Computed values

| Compound | Symmetry | Case | Functional | Remark | Result |
|---|---|---|---|---|---|
| C | Fd-3m | Li at a substitutional site (Li(C)), +1 charge state with 2 unpaired spins, lithium displaced from the lattice site on relaxation, excluding scattering by free carriers | HSE06 (partly with r²SCAN force constants) + T-matrix and Boltzmann transport | the same calculation in r2SCAN missed its lab check on dopants that give free carriers; leaves out scattering by the defect's spin or reorientation; from a small supercell, whose images affect the defect strongly; rough, as a distortion around the defect is nearly unstable | concentration of defects at which the phonon thermal conductivity at 300 K falls by 10% 1.6e+18 cm⁻³; concentration of defects at which the phonon thermal conductivity at 300 K falls by 50% 2.3e+19 cm⁻³ |
| wurtzite GaN | P6_3mc | Fe on the Ga site (Fe(Ga)), neutral charge state, spin moment 5 μ_B, orientationally averaged | PBEsol (partly with r²SCAN force constants) + T-matrix and Boltzmann transport | the same calculation in r2SCAN missed its lab check; leaves out scattering by the defect's spin or reorientation | concentration of defects at which the phonon thermal conductivity at 300 K falls by 10% 8.7e+19 cm⁻³ |
| wurtzite AlN | - | H on the N site (H(N)), neutral, off-site H, vacancy–interstitial-like, directionally averaged | r²SCAN + T-matrix and Boltzmann transport | this method missed its lab check | concentration of defects at which the phonon thermal conductivity at 300 K falls by 10% 4e+18 cm⁻³; concentration of defects at which the phonon thermal conductivity at 300 K falls by 50% 5.5e+19 cm⁻³ |
| 4H-SiC | - | Nb on the C site (Nb(C)), 4H, C(k) site, q = +1, off-center Nb, no phonon-carrier scattering, orientational average | HSE06 (partly with r²SCAN force constants) + T-matrix and Boltzmann transport | the same calculation in r2SCAN missed its lab check on dopants that give free carriers; the defect's scattering is probably a little low; from a small supercell, whose images affect the defect strongly | concentration of defects at which the phonon thermal conductivity at 300 K falls by 10% 1.3e+18 cm⁻³; concentration of defects at which the phonon thermal conductivity at 300 K falls by 50% 2.4e+19 cm⁻³ |
| cubic BAs | - | Co on the B site (Co(B)), defect charge -1, spin moment 3 μ_B, phonon-electron scattering not included | HSE06 (partly with r²SCAN force constants) + T-matrix and Boltzmann transport | the same calculation in r2SCAN missed its lab check on dopants that give free carriers; leaves out scattering by the defect's spin or reorientation; from a small supercell, whose images affect the defect strongly | concentration of defects at which the phonon thermal conductivity at 300 K falls by 10% 4e+17 cm⁻³; concentration of defects at which the phonon thermal conductivity at 300 K falls by 50% 4.6e+18 cm⁻³ |
| bixbyite In2O3 | - | indium monovacancy (V_In), indium site of C2 point symmetry, charge q = -3, scattering from mobile carriers omitted | HSE06 (partly with r²SCAN force constants) + T-matrix and Boltzmann transport | the same calculation in r2SCAN missed its lab check on dopants that give free carriers; the defect's scattering is probably a little low; the change in the bonds probably reaches beyond the atoms calculated; a lower structure may have been missed; this charge state may not be the stable one | concentration of defects at which the phonon thermal conductivity at 300 K falls by 10% 3.3e+19 cm⁻³; concentration of defects at which the phonon thermal conductivity at 300 K falls by 50% 5.4e+20 cm⁻³ |
| monoclinic HfO2 | P2_1/c | P on the Hf site (P(Hf)), charge state -1, off-center P, phonon-carrier scattering neglected, directionally averaged | r²SCAN + T-matrix and Boltzmann transport | this method missed its lab check on dopants that give free carriers; the defect's scattering is probably a little low; the host's anharmonic force constants fit less well than usual | concentration of defects at which the phonon thermal conductivity at 300 K falls by 10% 5.4e+19 cm⁻³; concentration of defects at which the phonon thermal conductivity at 300 K falls by 50% 8.1e+20 cm⁻³ |
| zinc-blende AlP | F-43m | Sb on P's site, neutral | PBEsol (partly with r²SCAN force constants) + T-matrix and Boltzmann transport | the same calculation in r2SCAN missed its lab check | concentration of defects at which the phonon thermal conductivity at 300 K falls by 10% 2.4e+18 cm⁻³; concentration of defects at which the phonon thermal conductivity at 300 K falls by 50% 7.8e+19 cm⁻³ |
| alpha-Al2O3 | R-3c | C on the O site (C(O)), q = -1, S = 1/2, no electron-phonon scattering, orientational average | PBEsol (partly with r²SCAN force constants) + T-matrix and Boltzmann transport | the same calculation in r2SCAN missed its lab check on dopants that give free carriers; the defect's scattering is probably a little low; leaves out scattering by the defect's spin or reorientation | concentration of defects at which the phonon thermal conductivity at 300 K falls by 10% 1.6e+20 cm⁻³ |
| zincblende BP | - | Sb on the B site (Sb(B)), defect charge +1, spin moment 1 μ_B, phonon-electron scattering not included | HSE06 (partly with r²SCAN force constants) + T-matrix and Boltzmann transport | the same calculation in r2SCAN missed its lab check on dopants that give free carriers; leaves out scattering by the defect's spin or reorientation; from a small supercell, whose images affect the defect strongly | concentration of defects at which the phonon thermal conductivity at 300 K falls by 10% 1.5e+18 cm⁻³; concentration of defects at which the phonon thermal conductivity at 300 K falls by 50% 2.6e+19 cm⁻³ |
| ZnInGaO4 | R3m | P on the O site (P(O)), defect in charge state +1, phosphorus relaxed away from the oxygen site surrounded by 3 Ga and 1 Zn, ordered structural model, phonon scattering by carriers ignored, mean over crystal directions | PBEsol (partly with r²SCAN force constants) + T-matrix and Boltzmann transport | the same calculation in r2SCAN missed its lab check on dopants that give free carriers; the defect's scattering is probably a little low; the real, disordered material conducts heat much less well | concentration of defects at which the phonon thermal conductivity at 300 K falls by 10% 2.7e+19 cm⁻³; concentration of defects at which the phonon thermal conductivity at 300 K falls by 50% 5.3e+20 cm⁻³ |
| zinc-blende GeSi | F-43m | Ca on Si's site, ordered model, charge -2, Ca relaxed off the site, no free-carrier scattering | PBEsol (partly with r²SCAN force constants) + T-matrix and Boltzmann transport | the same calculation in r2SCAN missed its lab check on dopants that give free carriers; from a small supercell, whose images affect the defect strongly; the real, disordered material conducts heat much less well; rough, as an atom is too loosely held to be harmonic | concentration of defects at which the phonon thermal conductivity at 300 K falls by 10% 1e+18 cm⁻³; concentration of defects at which the phonon thermal conductivity at 300 K falls by 50% 2e+19 cm⁻³ |
| cubic BN | - | interstitial Cu (Cu(i)), defects of charge -1, ignoring scattering from mobile carriers | PBEsol (partly with r²SCAN force constants) + T-matrix and Boltzmann transport | the same calculation in r2SCAN missed its lab check on dopants that give free carriers; the defect's scattering is probably a little low; from a small supercell, whose images affect the defect strongly | concentration of defects at which the phonon thermal conductivity at 300 K falls by 10% 1.6e+18 cm⁻³; concentration of defects at which the phonon thermal conductivity at 300 K falls by 50% 2.8e+19 cm⁻³ |
| β-Si3N4 | P6_3/m | Sn on the Si site (Sn(Si)), neutral defect, directionally averaged | HSE06 (partly with r²SCAN force constants) + T-matrix and Boltzmann transport | the same calculation in r2SCAN missed its lab check; may not be converged in the phonon mesh; this method makes the pure crystal's conductivity far too high; a defect's relative effect may be much too large | concentration of defects at which the phonon thermal conductivity at 300 K falls by 10% 2.2e+18 cm⁻³; concentration of defects at which the phonon thermal conductivity at 300 K falls by 50% 3.8e+19 cm⁻³ |
| zinc-blende AlAs | F-43m | interstitial Cu, charge +1, no free-carrier scattering | PBEsol (partly with r²SCAN force constants) + T-matrix and Boltzmann transport | the same calculation in r2SCAN missed its lab check on dopants that give free carriers; the defect's scattering is probably a little low | concentration of defects at which the phonon thermal conductivity at 300 K falls by 10% 2.7e+18 cm⁻³; concentration of defects at which the phonon thermal conductivity at 300 K falls by 50% 5.2e+19 cm⁻³ |
| zincblende GaP | - | Zn on the Ga site (Zn(Ga)), defects of charge -1, ignoring scattering from mobile carriers | PBEsol (partly with r²SCAN force constants) + T-matrix and Boltzmann transport | the same calculation in r2SCAN missed its lab check on dopants that give free carriers; the defect's scattering is probably a little low | concentration of defects at which the phonon thermal conductivity at 300 K falls by 10% 9e+19 cm⁻³ |
| w-InN | - | F on the N site (F(N)), q = +2, w/o free-carrier scattering, directional avg. | PBEsol (partly with r²SCAN force constants) + T-matrix and Boltzmann transport | the same calculation in r2SCAN missed its lab check on dopants that give free carriers; the defect's scattering is probably a little low; the host's gap nearly or wholly closes in this functional | concentration of defects at which the phonon thermal conductivity at 300 K falls by 10% 5.6e+18 cm⁻³; concentration of defects at which the phonon thermal conductivity at 300 K falls by 50% 8.2e+19 cm⁻³ |
| B1 MgO | - | Li on the Mg site (Li(Mg)), defects of charge -1, ignoring scattering from mobile carriers | HSE06 (partly with r²SCAN force constants) + T-matrix and Boltzmann transport | the same calculation in r2SCAN missed its lab check on dopants that give free carriers; the defect's scattering is probably a little low | concentration of defects at which the phonon thermal conductivity at 300 K falls by 10% 1.2e+20 cm⁻³ |
| zincblende GaAs | - | Pb on the Ga site (Pb(Ga)), defects of charge +1, ignoring scattering from mobile carriers | HSE06 (partly with r²SCAN force constants) + T-matrix and Boltzmann transport | the same calculation in r2SCAN missed its lab check on dopants that give free carriers; the defect's scattering is probably a little low; from a small supercell, whose images affect the defect strongly | concentration of defects at which the phonon thermal conductivity at 300 K falls by 10% 5.4e+18 cm⁻³; concentration of defects at which the phonon thermal conductivity at 300 K falls by 50% 1.4e+20 cm⁻³ |
| beta-Ga2O3 | C2/m | Hf on Ga's site, octahedral Ga site, charge +1, no free-carrier scattering, averaged over directions | r²SCAN + T-matrix and Boltzmann transport | this method missed its lab check on dopants that give free carriers; the defect's scattering is probably a little low | concentration of defects at which the phonon thermal conductivity at 300 K falls by 10% 3.1e+19 cm⁻³; concentration of defects at which the phonon thermal conductivity at 300 K falls by 50% 7e+20 cm⁻³ |
| diamond-cubic Ge | Fd-3m | C on Ge's site, neutral | PBEsol (partly with r²SCAN force constants) + T-matrix and Boltzmann transport | the same calculation in r2SCAN missed its lab check; the host's gap nearly or wholly closes in this functional; sensitive to a small gap between the defect's levels | concentration of defects at which the phonon thermal conductivity at 300 K falls by 10% 3.9e+19 cm⁻³; concentration of defects at which the phonon thermal conductivity at 300 K falls by 50% 8.4e+20 cm⁻³ |
| zincblende InP | - | Al on the In site (Al(In)), charge state q = 0 | r²SCAN + T-matrix and Boltzmann transport | this method missed its lab check | concentration of defects at which the phonon thermal conductivity at 300 K falls by 10% 7.8e+18 cm⁻³; concentration of defects at which the phonon thermal conductivity at 300 K falls by 50% 1.1e+20 cm⁻³ |
| diamond cubic Si | Fd-3m | interstitial Cl, charge +1, no free-carrier scattering | PBEsol (partly with r²SCAN force constants) + T-matrix and Boltzmann transport | the same calculation in r2SCAN missed its lab check on dopants that give free carriers; from a small supercell, whose images affect the defect strongly; rough, as an atom is too loosely held to be harmonic | concentration of defects at which the phonon thermal conductivity at 300 K falls by 10% 8.6e+18 cm⁻³; concentration of defects at which the phonon thermal conductivity at 300 K falls by 50% 1.8e+20 cm⁻³ |
| zincblende InAs | - | B on the In site (B(In)), charge state q = 0 | PBEsol (partly with r²SCAN force constants) + T-matrix and Boltzmann transport | the same calculation in r2SCAN missed its lab check; the host's gap nearly or wholly closes in this functional | concentration of defects at which the phonon thermal conductivity at 300 K falls by 10% 1.3e+19 cm⁻³; concentration of defects at which the phonon thermal conductivity at 300 K falls by 50% 2.2e+20 cm⁻³ |